First-principles data

monoclinic Ge2SO3 (Cm, No. 8) | MACE-MPA-0 (machine-learned potential) (remark: doubtful: it includes the strain energy of another functional's geometry) | excess enthalpy over a mechanical mixture of P63mc GeS2 and P63mc GeO2 63.30 meV/atom